DFT results

The H interstitial (H_i) in Y4N2S3 (Pnnm, orthorhombic) (in the growth that favours it most) was studied in r2SCAN with HSE06 band edges, where its E_form at the VBM (q = +1) equals -1.04 eV and its E_form at the VBM (q = -1) equals 2.78 eV.